clean rutile GeO2 (110) surface, ordered monolayer of the phosphonic acid C8H19O3P (R-PO(OH)2 → RPO3H* + H*, R = octyl, H* on a surface anion), molecules packed at 3.74 per nm², 2 to a cell; BEEF-vdW on rev-vdW-DF2 geometries (remark: not checked against measurements; sensitive to the slab's thickness; a proton has passed between the heads, so the equation gives their average form); per-molecule reaction energy ΔE_r (from the uncoated surface and gaseous reactant, ΔE_r < 0 favorable) -2.24 eV
bare rutile SnO2(110), ordered monolayer of the phosphonic acid C11H23O3P (R-PO(OH)2 → RPO3H* + H*, R = undec-10-enyl, H* on a surface anion), 4.66 molecules per nm², 2 per cell; rev-vdW-DF2 (remark: not checked against measurements; sensitive to the slab's thickness; not every molecule is bonded to the surface; protons moved, so the layer isn't quite the equation's product); per-molecule reaction energy ΔE_r (from the uncoated surface and gaseous reactant, ΔE_r < 0 favorable) -3.32 eV; SAM formation energy per area vs the unfunctionalized surface and gas-phase precursor (favorable when negative) -15.5 eV/nm²
clean rhenium (0001) surface, ordered monolayer of the carboxylic acid C13H26O2 (R-COOH → RCOO* + ½ H2, R = dodecyl), molecules packed at 4.36 per nm², 2 to a cell; rev-vdW-DF2 (remark: not checked against measurements); per-molecule reaction energy ΔE_r (from the uncoated surface and gaseous reactant, ΔE_r < 0 favorable) -2.38 eV; SAM formation energy per area vs the unfunctionalized surface and gas-phase precursor (favorable when negative) -10.4 eV/nm²; work function Φ of the uncoated substrate 5.29 eV
bare hexagonal La2O3(0001), ordered monolayer of the sulfonic acid C4H10O3S (R-SO3H → RSO3* + H*, R = butyl, H* on a surface anion), 4.99 molecules per nm², 2 per cell; optB88-vdW on rev-vdW-DF2 geometries (remark: not checked against measurements; includes a rearrangement of the surface); per-molecule reaction energy ΔE_r (from the uncoated surface and gaseous reactant, ΔE_r < 0 favorable) -2.56 eV
bare (001) surface of the monoclinic polymorph of ZrO2, ordered monolayer of the carboxylic acid C13H26O2 (R-COOH → RCOO* + H*, R = dodecyl, H* on a surface anion), molecules packed at 2.48 per nm², 2 to a cell; optB88-vdW on rev-vdW-DF2 geometries (remark: not checked against measurements; the surface may rebuild to a lower form; includes a rearrangement of the surface); per-molecule reaction energy ΔE_r (from the uncoated surface and gaseous reactant, ΔE_r < 0 favorable) -3.66 eV
clean rhodium (111) surface, ordered monolayer of the alkyne C8H6 (R-C≡CH → RCC* + ½ H2, R = phenyl), molecules packed at 4.6 per nm², 2 to a cell; BEEF-vdW on rev-vdW-DF2 geometries (remark: not checked against measurements); per-molecule reaction energy ΔE_r (from the uncoated surface and gaseous reactant, ΔE_r < 0 favorable) -1.48 eV; work function Φ of the uncoated substrate 5.36 eV
adsorbate-free GaN(10-10), ordered monolayer of the carboxylic acid C12H24O3 (R-COOH → RCOO* + H*, R = 11-hydroxyundecyl, H* on a surface anion), molecules packed at 4.06 per nm², 2 to a cell; r2SCAN+rVV10 on rev-vdW-DF2 geometries (remark: not checked against measurements); per-molecule reaction energy ΔE_r (from the uncoated surface and gaseous reactant, ΔE_r < 0 favorable) -4.27 eV
adsorbate-free NiAl(110), ordered monolayer of the thiol C8H18S (R-SH → RS* + ½ H2, R = octyl), molecules packed at 3.46 per nm², 2 to a cell; optB88-vdW on rev-vdW-DF2 geometries (remark: not checked against measurements); per-molecule reaction energy ΔE_r (from the uncoated surface and gaseous reactant, ΔE_r < 0 favorable) -2.02 eV